[GGA-PBEsol] tetragonal BaSr2CaMg4Co4Ge8 in I4/mmm: lowest optical phonon at the zone centre (negative if imaginary) = -89.62 cm⁻¹
[PET-OMAD-S+D3(BJ) (machine-learned potential)] In3GaAl3As7 in R3m: lowest optical phonon at the zone centre (negative if imaginary) = 25.83 cm⁻¹
[r²SCAN] rhombohedral Li2CsAsI6 in R-3: lowest optical phonon at the zone centre (negative if imaginary) = 29.92 cm⁻¹
[HSE] trigonal Li7Pt2 in P-31m: lowest optical phonon at the zone centre (negative if imaginary) = 67.07 cm⁻¹
[PET-OMat-S (machine-learned potential)] orthorhombic Ni4Pt3 in Imm2: lowest optical phonon at the zone centre (negative if imaginary) = 57.35 cm⁻¹
[MACE-MPA-0 (machine-learned potential)] monoclinic Si5Se6 in C2/m: lowest optical phonon at the zone centre (negative if imaginary) = -40.49 cm⁻¹
[MACE-MPA-0 (machine-learned potential)] orthorhombic Nb2WMo5 in Imm2: lowest optical phonon at the zone centre (negative if imaginary) = 97.67 cm⁻¹
[PET-MAD-S 1.6 (machine-learned potential)] ZrTi2SnS8 in C2/m: lowest optical phonon at the zone centre (negative if imaginary) = 58.50 cm⁻¹
[MACE-MPA-0 (machine-learned potential)] orthorhombic SnGeO3 in Cmcm: lowest optical phonon at the zone centre (negative if imaginary) = 70.85 cm⁻¹
[rVV10] trigonal TiNb3S4Se4 in P3m1: lowest optical phonon at the zone centre (negative if imaginary) = 12.83 cm⁻¹
[r2SCAN+D3(BJ)] monoclinic C10H10Cl4N2Pt in C2/m, at p = 1.5 GPa: lowest optical phonon at the zone centre (negative if imaginary) = 57.73 cm⁻¹
[SevenNet-l3i5 (machine-learned potential)] TiW2AlC2 in P63/mmc: lowest optical phonon at the zone centre (negative if imaginary) = 34.94 cm⁻¹
[GGA-PBEsol] Zr3TiC2Pb2 in P3m1: lowest optical phonon at the zone centre (negative if imaginary) = 44.18 cm⁻¹
[SevenNet-l3i5 (machine-learned potential)] rhombohedral Na4Co3IrTe8 in R-3m: lowest optical phonon at the zone centre (negative if imaginary) = -76.74 cm⁻¹
[MACE-MPA-0+D3(BJ) (machine-learned potential)] monoclinic Mg2SO4 in P2/c: lowest optical phonon at the zone centre (negative if imaginary) = 97.59 cm⁻¹
[r²SCAN] tetragonal ScCu2Zn in P4/mmm: lowest optical phonon at the zone centre (negative if imaginary) = 137.6 cm⁻¹